Calculated properties

We ran r2SCAN on Ga in dilute solid solution in orthorhombic HfGe (space group Pnma, No. 62) and found that its solution enthalpy ΔH_sol of gallium is -0.17 eV, its Ga dissolution enthalpy under solute-saturated conditions is 0.13 eV, its Ga solute misfit volume ΔV is 0.0 Å3 and its enthalpy of solution at saturation relative to that from the pure element is 0.29 eV.